Computed values

reaction Ru(Me-amd)2* + O* → Ru(CH3NC(CH3)NCH2)(Me-amd)* + OH* on Ru(0001), Me-amd: N,N'-dimethylacetamidinate by rev-vdW-DF2 (remark: this method missed its lab check) -> ΔE‡ from the separately adsorbed reactants 1.48 eV
ALD surface step BH₃* + Cl* → BH₂* + HCl* on Mo(110) with 8.9 nm⁻² of preadsorbed Cl, 1.12 nm² cell by optB88-vdW//rev-vdW-DF2 (remark: the same calculation in rev-vdW-DF2 missed its lab check on clean surfaces' barriers; the layer rearranges into a higher form than its reference, and a lower one may exist) -> ΔE‡ from the separately adsorbed reactants 1.14 eV, reverse Ea relative to isolated adsorbed products 0.84 eV